At the r²SCAN ΔSCF on r²SCAN+rVV10 geometries level, a P atom (in ClP; bonded to Cl, and to 2 O of the surface) of reacted PCl3 (split into ClP (on O) and 2 × Cl (on Zr)) on hydroxylated monoclinic ZrO2(-111) surface (4.5 bridging OH/nm²) (coverage 0.75 per nm²) (remark: its lab check passed, but had no case like this; other products may be lower) shows a binding energy Eb of the phosphorus 2p3/2 level with respect to the vacuum level of the surface without adsorbates (calibrated to one measured line) of 137.46 eV.